Task: estimate the PBE0@PBE result for a 2D form of Janus SnSSe (4-layer stack) (remark: doubtful).
Answer: conduction band minimum below the vacuum level 5.46 eV

Task: estimate the RPBE+D3 result for the (111) surface of LaB6 (Pm-3m) (4.8 Å film).
Answer: conduction band minimum below the vacuum level 3.69 eV